[r2SCAN] BaScB2O6 (R-3): lattice constant a = 5.195 Å, lattice constant c = 16.84 Å, density = 3.796 g/cm³, mean distance to the nearest neighbour = 1.591 Å
[r2SCAN+rVV10] VPt2S6 (R-3), FM spin arrangement: lattice constant a = 6.050 Å, lattice constant c = 15.71 Å, density = 6.335 g/cm³, mean distance to the nearest neighbour = 2.390 Å
[r2SCAN] Bi3NbO7 (C2221), +2.4% (010) biaxial strain: lattice constant a = 8.074 Å, lattice constant b = 10.69 Å, lattice constant c = 7.797 Å, density = 8.212 g/cm³, mean distance to the nearest neighbour = 2.135 Å, shortest distance from O to its first shell of neighbours = 1.901 Å
[r2SCAN] Ru2NiAl2 (I4mm): lattice constant a = 2.956 Å, lattice constant c = 14.65 Å, density = 8.170 g/cm³, mean distance to the nearest neighbour = 2.535 Å